With r2SCAN meta-GGA, we obtain for tetragonal PrNiSi [I4₁md] a ΔE_f of -0.73 eV/atom.

With r²SCAN+U, we obtain for monoclinic PtVO₄ [C2/m] a ΔE_f of -1.50 eV/atom.

Calculations on monoclinic Nb₂VO₄ [Cm] with r²SCAN+U yield a ΔE_f of -2.52 eV/atom.

With r2SCAN meta-GGA, we obtain for MgCd2ZnSb4 [Pc] a ΔE_f of -0.16 eV/atom.

Calculations on Ti8O5N3F8 [Pm] with r2SCAN meta-GGA yield a ΔE_f of -3.01 eV/atom.

Calculations on BaOsIrB2 [I-4m2] with r2SCAN meta-GGA yield a ΔE_f of -0.44 eV/atom.

With r²SCAN+rVV10, we obtain for Zr₂InN MAX phase a ΔE_f of -1.27 eV/atom.

With r2SCAN meta-GGA, we obtain for orthorhombic Ti₃Ta₄W₁₂Ru₄Os₄Sn₃ [Cmmm] a ΔE_f of -0.28 eV/atom.

Calculations on tetragonal ordered Rb₀.₅Na₀.₅AlTe₂ [P4/mcc] with r²SCAN+rVV10 yield a ΔE_f of -0.88 eV/atom.

Calculations on YTiTaO6 [P21/c] with r²SCANh yield a ΔE_f of -3.52 eV/atom.

With DFT (PBEsol), we obtain for rhombohedral Sc₄As₃Te [R3̄m] a ΔE_f of -1.42 eV/atom.

Calculations on tetragonal ZrSi (zirconium monosilicide) [I4₁/amd] with r2SCAN meta-GGA yield a ΔE_f of -0.97 eV/atom. When ZrSi (phase not stated) is measured, the formation enthalpy is -160 kJ/mol.

With r2SCAN meta-GGA, we obtain for orthorhombic CdGaSbS [I2₁2₁2₁] a ΔE_f of -0.41 eV/atom.

Calculations on monoclinic Lu₂TiS₅ [C2/m] with rev-vdW-DF2 yield a ΔE_f of -1.77 eV/atom.

Calculations on Ca3GeCl3 [Pm-3m] with DFT (PBEsol) yield a ΔE_f of -1.71 eV/atom.

Calculations on LaZrN2 [Fd-3m] with r2SCAN meta-GGA yield a ΔE_f of -1.73 eV/atom.

Calculations on tetragonal RhSnSbO₆ [P4₂nm] with r2SCAN meta-GGA yield a ΔE_f of -1.49 eV/atom.

Calculations on ZnSiAs2 [P-4m2] with r²SCAN+rVV10 yield a ΔE_f of -0.22 eV/atom. In the lab, ZnSiAs2 (I-42d) shows a formation enthalpy of -92.9 kJ/mol, or -0.241 eV/atom.

Calculations on akimotoite (MgSiO3) [R-3] with HSE06 hybrid DFT yield a ΔE_f of -2.83 eV/atom. Experiment gives it a formation enthalpy of -1486.6 kJ/mol (ilmenite, 298 K).

Calculations on monoclinic CdInGaGeN₄ [Pc] with r2SCAN meta-GGA yield a ΔE_f of -0.23 eV/atom.

With r²SCAN+rVV10, we obtain for cubic ScPd₂Sb [Fm3̄m] a ΔE_f of -0.86 eV/atom.

With r2SCAN meta-GGA, we obtain for rhombohedral LuCuMgTe₃ [R3m] a ΔE_f of -0.97 eV/atom.

With r2SCAN meta-GGA, we obtain for orthorhombic ScSe₂ [Pnma] a ΔE_f of -1.50 eV/atom.

Calculations on cubic Mo₇Si [Pm3̄] with r2SCAN meta-GGA yield a ΔE_f of -0.05 eV/atom.